ordered Ga₀.₅Al₀.₅P [P3m1]
functional: PET-OMAD-S+D3(BJ) (machine-learned potential)
atomic volume: 19.8 Å3/atom